First-principles data

HSE06 on r²SCAN geometries gives an O atom (bonded to 1 In, 2 Ga and 1 Zn at 1.85 to 2.21 Å) in a-InGaZnO4 (defect-free, quenched sample 6) (remark: such values missed their lab check; a learned potential made the glass) a quadrupole coupling C_Q of ¹⁷O of -2.07 MHz.